alpha-alumina [R-3c], carbon-for-aluminum substitution adjacent to a zinc-for-aluminum substitution (C(Al)–Zn(Al)), charge +1, spin 1/2, about C1 symmetry, nucleus: Al with 6 O at 1.86 to 1.96 Å, 1.91 Å from the atom with the most spin by HSE06 => quadrupole coupling constant CQ(²⁷Al) 1.86 MHz, EFG asymmetry (Vxx − Vyy)/Vzz 0.72, local spin population from Voronoi analysis -0.006 electrons, s-orbital spin population in the atom's PAW sphere -0.002 electrons, p-projected spin magnetization within the atom's PAW sphere -0.004 electrons, d-projected spin magnetization within the atom's PAW sphere -0.002 electrons
aluminum nitride, sulfur-for-nitrogen substitution adjacent to a zirconium-for-aluminum substitution (S(N)–Zr(Al)), charge 0, spin 1, about C3v symmetry, nucleus: Al with 4 N at 1.87 to 1.96 Å, 2.76 Å from the atom with the most spin, mean of 3 alike by HSE06 => quadrupole coupling constant CQ(²⁷Al) -4.08 MHz, EFG asymmetry (Vxx − Vyy)/Vzz 0.69, local spin population from Voronoi analysis 0.049 electrons, p-projected spin magnetization within the atom's PAW sphere 0.002 electrons, d-projected spin magnetization within the atom's PAW sphere 0.011 electrons